Calculated properties

## TaWC in P3m1
r2SCAN results
magnetic moment per atom: 0.00 μB/atom

## rhombohedral mercury titanate in R3c
r2SCAN, of the electrons alone, at long wavelengths results
index of refraction: 2.645
double refraction: 0.223

## yttrium platinum borocarbide in I4/mmm
anisotropic Eliashberg theory in PBEsol results
superconducting critical temperature Tc (anisotropic Migdal–Eliashberg): 16.9 K
experimental value: superconducting temperature = 10 K (LuNi2B2C type)

## SbTe₂ in P3̄m1
r2SCAN+rVV10, from the Fermi surface results
average unscreened plasma frequency: 5.04 eV

## RbYO₂ in P6₃/mmc
r2SCAN results
cell volume per atom: 17.1 Å³ per atom

## Tc2B2C in P63/mmc
LDA results
TD-DFT optical penetration depth δp at λ = 30.4 nm: 19.5 nm
TD-DFT optical penetration depth δp at λ = 58.4 nm: 5.2 nm
TD-DFT reflectivity R at λ = 30.4 nm: 0.68 %
TD-DFT reflectivity R at λ = 58.4 nm: 39.5 %

## UBe16C9 in R-3m
r2SCAN results
remark: the magnetic order is undecided
magnetic moment per atom: 0.00 μB/atom

## PbCd(CO₃)₂ in R3̄
HSE06, on the structure from r2SCAN results
ε∞ (HSE06): 3.27